r2SCAN gives NdNi4B (space group P6/mmm) an Im ε_inter at ħω = 3 eV of 13 and an Im ε_inter at ħω = 5 eV of 6.1.
r2SCAN predicts that TbPtSn (space group P-62m) has an Im ε_inter at ħω = 0.5 eV of 8.4, an Im ε_inter at ħω = 0.75 eV of 7.2, an Im ε_inter at ħω = 1 eV of 16, an Im ε_inter at ħω = 1.25 eV of 24, an Im ε_inter at ħω = 1.5 eV of 28 and an Im ε_inter at ħω = 2 eV of 20.
r2SCAN predicts that cubic Hf4Ru7Si6 (space group Im-3m) has an Im ε_inter at ħω = 3 eV of 19 and an Im ε_inter at ħω = 5 eV of 11.
r2SCAN gives LaPtGe2 (space group Cmcm) an Im ε_inter at ħω = 0.5 eV of 44, an Im ε_inter at ħω = 0.75 eV of 41, an Im ε_inter at ħω = 1 eV of 27, an Im ε_inter at ħω = 1.25 eV of 18, an Im ε_inter at ħω = 1.5 eV of 15 and an Im ε_inter at ħω = 2 eV of 15.
r2SCAN gives trigonal Al2C2Hf3Nb (space group P3m1) an Im ε_inter at ħω = 0.5 eV of 44, an Im ε_inter at ħω = 0.75 eV of 34, an Im ε_inter at ħω = 1 eV of 25, an Im ε_inter at ħω = 1.25 eV of 20, an Im ε_inter at ħω = 1.5 eV of 20 and an Im ε_inter at ħω = 2 eV of 15.
r2SCAN+rVV10 gives rhombohedral Bi2PSn4 (space group R-3m) an Im ε_inter at ħω = 3 eV of 6.8 and an Im ε_inter at ħω = 5 eV of 3.1.
r2SCAN predicts that BaMg2InGa (space group I4mm) has an Im ε_inter at ħω = 3 eV of 11 and an Im ε_inter at ħω = 5 eV of 3.9.
r2SCAN gives tetragonal Mg5Zn (space group P4/mmm) an Im ε_inter at ħω = 0.5 eV of 127, an Im ε_inter at ħω = 0.75 eV of 84, an Im ε_inter at ħω = 1 eV of 34, an Im ε_inter at ħω = 1.25 eV of 43, an Im ε_inter at ħω = 1.5 eV of 21 and an Im ε_inter at ħω = 2 eV of 7.8.
r2SCAN predicts that tetragonal Ba2Ge4SnZn3 (space group P-4m2) has an Im ε_inter at ħω = 3 eV of 17 and an Im ε_inter at ħω = 5 eV of 6.3.
r2SCAN predicts that monoclinic B5MgRh6 (space group C2/m) has an Im ε_inter at ħω = 3 eV of 13 and an Im ε_inter at ħω = 5 eV of 11.
r2SCAN predicts that tetragonal Ga5In (space group P4/mmm) has an Im ε_inter at ħω = 0.5 eV of 130, an Im ε_inter at ħω = 0.75 eV of 62, an Im ε_inter at ħω = 1 eV of 48, an Im ε_inter at ħω = 1.25 eV of 45, an Im ε_inter at ħω = 1.5 eV of 42 and an Im ε_inter at ħω = 2 eV of 15.
r2SCAN gives orthorhombic In3Ir2YZr2 (space group Amm2) an Im ε_inter at ħω = 0.5 eV of 68, an Im ε_inter at ħω = 0.75 eV of 46, an Im ε_inter at ħω = 1 eV of 37, an Im ε_inter at ħω = 1.25 eV of 35, an Im ε_inter at ħω = 1.5 eV of 31 and an Im ε_inter at ħω = 2 eV of 22.
r2SCAN gives tetragonal La2Pd4ScSn3 (space group P-4m2) an Im ε_inter at ħω = 0.5 eV of 62, an Im ε_inter at ħω = 0.75 eV of 49, an Im ε_inter at ħω = 1 eV of 27, an Im ε_inter at ħω = 1.25 eV of 24, an Im ε_inter at ħω = 1.5 eV of 19 and an Im ε_inter at ħω = 2 eV of 12.
r2SCAN predicts that orthorhombic Ga4Mg3Y2 (space group Cmce) has an Im ε_inter at ħω = 3 eV of 14 and an Im ε_inter at ħω = 5 eV of 5.5.
r2SCAN gives tetragonal GeRu5Ti4 (space group P4/mmm) an Im ε_inter at ħω = 0.5 eV of 20, an Im ε_inter at ħω = 0.75 eV of 18, an Im ε_inter at ħω = 1 eV of 17, an Im ε_inter at ħω = 1.25 eV of 18, an Im ε_inter at ħω = 1.5 eV of 24 and an Im ε_inter at ħω = 2 eV of 34.
r2SCAN predicts that orthorhombic In6Ir6Sr (space group Immm) has an Im ε_inter at ħω = 0.5 eV of 63, an Im ε_inter at ħω = 0.75 eV of 50, an Im ε_inter at ħω = 1 eV of 37, an Im ε_inter at ħω = 1.25 eV of 25, an Im ε_inter at ħω = 1.5 eV of 22 and an Im ε_inter at ħω = 2 eV of 17.